According to rev-vdW-DF2, the reaction of Ru(CH3CH(CH2)CH3)Cl(CO)3* with H* to form RuCl(CO)3* and CH3CH(CH3)CH3* on Al/Ru-terminated RuAl(110) (remark: a much lower path may exist) has a Ru-C distance in the transition state (breaking bond) of 2.34 Å, a C-H distance in the transition state (forming bond) of 1.61 Å, a magnitude of the transition state's imaginary frequency (rigid slab) of 794 cm-1, a net Bader charge on the adsorbate in the transition state of -1.94 e and a zero-point correction to the forward barrier of -0.05 eV.
According to rev-vdW-DF2, the reaction Ru(dmbd)(CO)3* → Ru(dmbd)(CO)2* + CO* on Ru(10-15) precovered with 5.9 O per nm² (1.69 nm² cell, dmbd: 2,3-dimethylbutadiene) (remark: the search may have missed a lower arrangement of the layer) has a Ru-C distance in the transition state (breaking bond) of 2.50 Å, a magnitude of the transition state's imaginary frequency (rigid slab) of 100 cm-1, a net Bader charge on the adsorbate in the transition state of -0.92 e and a zero-point correction to the forward barrier of -0.02 eV.